Computed values

| Compound | Symmetry | Case | Method | E$_{ad}$ (intact NH$_3$, r2SCAN) [eV] |
|---|---|---|---|---|
| orthorhombic CoSnY | #62 | (101) surface plane | r2SCAN | -1.08 |